| formula | system | theory | remark | Ca 2p binding-energy shift from the defect-free crystal in the initial-state approximation (average of 2 atoms 2.0 Å from the defect center) [eV] | F 1s binding-energy shift from the defect-free crystal in the initial-state approximation (average of 4 atoms 2.8 Å from the defect center) [eV] | F 1s binding-energy shift from the defect-free crystal in the initial-state approximation (average of 4 atoms 3.2 Å from the defect center) [eV] | Ca 2p binding-energy shift from the defect-free crystal in the initial-state approximation (average of 2 atoms 3.2 Å from the defect center) [eV] | Ca 2p binding-energy shift from the defect-free crystal in the initial-state approximation (average of 2 atoms 3.4 Å from the defect center) [eV] | initial-state F 1s core-level binding energy shift relative to the pristine crystal for an atom 3.7 Å from the defect center [eV] |
|---|---|---|---|---|---|---|---|---|---|
| fluorite CaF2 | defect pair of a fluorine monovacancy and oxygen incorporated on the fluorine sublattice, in the q = 0 charge state | r2SCAN | such values missed their lab check, which had only other elements | -0.70 | 0.16 | -0.14 | -0.49 | 0.04 | 0.31 |